Computed values

Formula  Symmetry  Case  Method  Remark  Result
hexagonal zinc oxide  P63mc  N substituting for O at an a-type threading edge dislocation (TED), Burgers vector 1/3⟨11-20⟩, line along [0001], glide plane (1-100), core structure: 8 ring, one defect per 10.4 Å of line  r2SCAN  not checked against measurements  core-site defect level (+1/0) above bulk E_v 0.23 eV; core-site defect level (0/-1) above bulk E_v 0.33 eV; Fermi level above the bulk VBM at which the defect in the bulk changes between charge states 0 and -1 0.63 eV
reaction SiH3CH3* → CH3* + SiH3* on Si-terminated IrSi(011) (axes b < a < c) precovered with 5.1 F per nm²  -  A = 1.57 nm²  rev-vdW-DF2  the barrier may be too high, as the path starts above the reactants' lowest state; the surface itself rearranges; the layer rearranges into a higher form than its reference, and a lower one may exist  C-Si bond length in the transition state (breaking bond) 2.75 Å; rigid-slab imaginary frequency at the first-order saddle point, given as a positive number 97 cm-1; q_ads(TS), net Bader charge 0.33 e; zero-point energy correction to the forward activation energy -0.06 eV
surface-hydroxylated m-HfO2(-111) (2.3 OH_t and 2.3 OH_br per nm²)  -  surface Hf atom (bonded to 6 O, and to Cl of the adsorbate; 1.5 Å below the adsorbate-free surface's top heavy atom) beside intact adsorbed GeCl4, surface coverage 0.76 nm⁻²  HSE06 ΔSCF on r2SCAN+rVV10 geometries  its lab check passed, but had no case like this; its calibration, in a metal, may not carry over; at best metastable, as a reacted form is lower; less sure for a transition metal in a compound  E_B(Hf 4f7/2) (adsorbate-free surface E_vac = 0, calibrated to one experimental line) 21.64 eV
Fe_4 cluster on α-cristobalite SiO2(101) with 4.9 single silanols per nm²  -  unreacted with the surface  r2SCAN+rVV10  this method missed its lab check; may include a change of the surface itself; rests on an intact structure that is metastable against reacting with the surface  energy of the non-flat (heaped or upright) geometry referenced to the flat-lying geometry -0.57 eV
TaSi2  P6222  S migration by the interstitial mechanism, at rest S takes a site of Si and pushes that atom out  PBEsol on rescaled r2SCAN geometries  not checked against measurements; reaching this path from the most stable site may cost more  diffusion barrier along [001] without ZPE correction 0.66 eV; activation energy for migration parallel to [001] including r2SCAN zero-point energy 0.64 eV
otherwise clean Ge(001)-2×1  -  reaction H* + H* → H2(g) (recombinative desorption) at facing atoms of two dimer rows (Ge-H and Ge-H), 2.56 nm² cell  transition-state theory on HSE06-D3(BJ)//r2SCAN+rVV10  r2SCAN+rVV10 missed its lab check on barriers  log10 of the rate coefficient for crossing the barrier, in s⁻¹, at 300 °C -2.2; log10 of the rate coefficient for crossing the barrier, in s⁻¹, at 400 °C 0.1; log10 of the rate coefficient for crossing the barrier, in s⁻¹, at 500 °C 1.9
reaction Cu(acac)2(g) + 2/3 NH3(g) → Cu(s) + 2 CH3CCH(g) + 2 CH2CO(g) + 1/3 N2(g) + 2 H2O(g)  -  acac: acetylacetonate  r2SCAN+rVV10//rev-vdW-DF2  this method missed its lab check, putting depositions too far uphill  ΔE_elec of reaction 6.78 eV; reaction free energy ΔG(T = 200 °C, p_i = 1 bar for each gas) 2.59 eV; reaction free energy ΔG(T = 300 °C, p_i = 1 bar for each gas) 1.81 eV; reaction free energy ΔG(T = 400 °C, p_i = 1 bar for each gas) 1.05 eV
transition state of the gas-phase protolysis NiCl2 + CH3C(O)OH → Ni(CH3C(O)O)Cl + HCl  -  triplet pathway  ωB97X-D3(BJ)  -  r_Ni–Cl (breaking bond) 2.36 Å; Mayer bond index of the breaking Ni···Cl bond 0.50; r_H–O (breaking bond) 1.35 Å; Mayer bond index of the breaking H···O bond 0.27; incipient Ni–O bond distance 2.01 Å; Mayer bond order between the bond-forming Ni and O atoms 0.76
Cl on O's site in amorphous In-Ga-Zn oxide (In:Ga:Zn = 3:1:1)  -  Fermi level at the conduction band minimum, against ½Cl2 and ½O2  HSE06  a learned potential made the glass; not checked against measurements; some sites trap no further electrons  formation energy spread (1σ) over sites at charge +1 0.71 eV
Al(N(CH3)2)2(iPr-amd) adsorbed on Al/Cu-terminated θ-CuAl2(101)  -  iPr-amd: N,N'-diisopropylacetamidinate  optB88-vdW//rev-vdW-DF2  the same calculation in rev-vdW-DF2 missed its lab check  adsorption energy, with more negative values meaning stronger binding -2.12 eV; formation energy ΔE_f with respect to solid aluminum and gaseous CH4, NH3 and H2 6.21 eV
Si on C's site near the interface of SiO2 on the polar faces of 4H-SiC (model 3)  -  0.5 Å into the 4H-SiC from interface 2, the C face, (000-1), of 4H-SiC against SiO2, at a site bonded to 4 Si  r2SCAN  one site in one model; includes a wider rearrangement of the stack; not converged with the cell's size; the same calculation in HSE06 missed its lab check  thermodynamic charge-state transition energy (+1/0) measured from the valence band top of 4H-SiC 0.33 eV
interfacial In dangling bond backed by two As and one O, with F added, in Al2O3 on In-terminated InAs(001)  -  0.5 Å inside InAs from interface 2, where its bottom cation-terminated (001) surface meets Al2O3  HSE06  one site in one model; the passivant also bonds to other atoms  total spin magnetization in charge state 0 0.00 Bohr magnetons; minimum bond length at the F atom (F–Al bond), charge state 0 1.884 Å; IAO partial charge on F (charge state 0) -0.51 e